Computed values

PET-OMat-S (machine-learned potential) gives tetragonal Sr₂Au₄InSi₃ (P-4m2) a bulk modulus B0 of 76 GPa.
DD-r2SCANH gives a substitutional Sb impurity at the Se site in monoclinic PdSe₂O₅ (C2/c) (1-in-8 replacement) (remark: doubtful) a calculated maximum gap around the Fermi energy of 1.692 eV.
PBEsol gives a substitutional Zr impurity at the Hf site in cubic HfCu₄Zn (F-43m) (1-in-4 replacement) a density of states N(E) averaged over approximately EF ± 0.4 eV of 0.310 states/eV per atom.
GW (G₀W₀@r2SCAN) gives a substitutional Ge impurity at the B site in orthorhombic BaBF₅ (Pmn2₁) (1-in-4 replacement) a calculated energy gap between occupied and unoccupied states of 4.970 eV.